DFT results

[DFT-PBE] Ti4Mo2TcCu (No. 123): magnetic moment = 0.00 μB/atom
[DFT (r2SCAN)] Hf3AlC2 MAX phase (No. 194): formation energy = -0.90 eV/atom
[DFT (r2SCAN)] Y5Os4Si14 (No. 14): highest vibration at Γ, without the longitudinal shift = 530 cm⁻¹, lowest optical vibration = 79 cm⁻¹, frequency of Y in step with its own copies = 154 cm⁻¹
[DFT (r2SCAN)] LuReB4 (Cmmm): highest vibration at Γ, without the longitudinal shift = 938 cm⁻¹, lowest optical vibration = 116 cm⁻¹, root-mean-square frequency of the vibrations = 533 cm⁻¹